Simulation summary

| Formula | System | Functional | Remark | ETS − EIS, with the reactants adsorbed separately as the initial state [eV] | Reverse activation energy relative to the separately adsorbed products [eV] |
|---|---|---|---|---|---|
| reaction HI* + F* → HF* + I* on Ru(0001) precovered with 11.8 O per nm² | A = 1.02 nm² | r2SCAN+rVV10//rev-vdW-DF2 | the same calculation in rev-vdW-DF2 missed its lab check on clean surfaces' barriers; the barrier may be too low, as DFT didn't follow the whole path; DFT didn't follow the whole path | 0.79 | 2.10 |